BaGe₂Cl₆ (space group #12), (001) surface
functional: HSE06, with the vacuum from r2SCAN+rVV10
HSE06 ionisation potential (IP): 6.63 eV
electron affinity χ of the lowest-energy surface calculated with HSE06: 3.18 eV

VCr3B4 (space group Cm)
functional: DFT-r2SCAN
largest local moment: 0.91 μB
μ_0M_s: 0.00 T
Fermi-level spin polarization magnitude: 0.0 %
lowest energy among non-FM spin configurations, referenced to FM: -8 meV per magnetic atom

SiC: 4H-SiC with 2 N and 1 O added, and 1 C and 1 Si removed, in charge state −1, structure 1890c1
functional: PBEsol
E_rel (start = 0): 0.42 eV

monoclinic gadolinia
functional: DFT-r2SCAN
volumetric mass density: 8.32 g/cm^3
energy relative to competing phases: 21 meV/atom
cohesion energy: 7.01 eV atom⁻¹
lab value: density = 8.298 g/cm³ (monoclinic)